DFT results

formula & symmetry & method & calculated band gap [eV] & measured \\
\hline
triclinic GeTe2Se2S6O18F6 & P-1 & HSE06+D3 & 2.1 & - \\
monoclinic Bi2Ge3Se6 & Cm & HSE06 & 0.6 & - \\
delafossite YCuO2 & R-3m & TASK & 3.5 & YCuO2 (phase not stated): optical gap = 3.5 eV \\
orthorhombic tantalum molybdenum oxide TaMoO4 & Cmmm & r2SCAN+U & 1.3 & - \\
monoclinic Ga2Si2O7 & C2/c & HSE06 & 5.9 & - \\
ZnBeS2 & I-42d & r2SCAN & 3.6 & - \\
K2LiTaSe2S2 & Fmm2 & DD-r2SCANH with spin-orbit coupling & 3.6 & - \\
triclinic aluminum vanadium oxide Al4V2O11 & P-1 & HSE06 & 3.8 & - \\
TiNb4MoSn2 & P-4m2 & r2SCAN & 0.0 & - \\
tetragonal zinc tin phosphide Zn6Sn3P8 & P-4m2 & r2SCAN & 0.0 & - \\
rhombohedral Be5Se4S & R3m & r2SCAN+rVV10 & 2.9 & - \\
monoclinic cesium bismuth antimonide Cs2BiSb & P2_1/c & HSE06 & 0.8 & - \\
trigonal BaSrMg2Zn2P4 & P-3m1 & HSE06 & 1.6 & - \\
tetragonal HgAl2SiSb4 & I-4 & HSE06 & 0.7 & - \\
rhombohedral Sr2IrAl intermetallic & R3m & r2SCAN+rVV10 & 0.0 & - \\
orthorhombic potassium silver sulfide KAgS & Pnma & HSE06 & 3.2 & - \\